DFT results

GePbSi2C3Sn (Cm, No. 8) was studied in DFT-r2SCAN, where its unit-cell edge length a equals 6.905 angstrom, its b-axis lattice constant equals 7.209 angstrom, its unit-cell parameter c equals 6.126 angstrom, its crystallographic density Dx equals 6.426 g/cc, its average distance from each atom to its closest neighbor equals 2.064 angstrom and its lattice angle β of the conventional cell equals 123.7 degrees. InCo2Ti (Fm-3m, No. 225) was studied in DFT (LDA), where its magnetic moment equals 0.21 μB/atom. Within DFT-PBEsol, VRhIn (P4/nmm) is found to have a highest zone-center phonon frequency of the computed cell of 309.1 cm^-1. ordered Ba0.5Ca0.5Te (R3m, No. 160) was studied in DD-RSH-CAM, where its calculated electronic band gap equals 2.70 eV. Sr3Ba3As4P2 (P-62m, No. 189) was studied in MACE-MPA-0 (machine-learned potential), where its G_Hill equals 18.33 GPa, its polycrystalline Young's modulus (Hill) equals 46.70 GPa, its elastic stiffness c11 equals 51.64 GPa, its elastic stiffness c12 equals 23.85 GPa, its elastic stiffness c13 equals 23.85 GPa and its elastic stiffness c33 equals 64.99 GPa. Within DFT-r2SCAN, B2CSe (I-42d, No. 122) is found to have a V/N of 9.9 A^3/atom. BAlN2 (R3m) was studied in DFT-PBEsol (remark: doubtful), where its mh* (harmonic average over directions) equals 0.839 m_0. Within DFT-r2SCAN, Zr4BN3 (Pm-3m) is found to have an E_f of -1.71 eV/atom.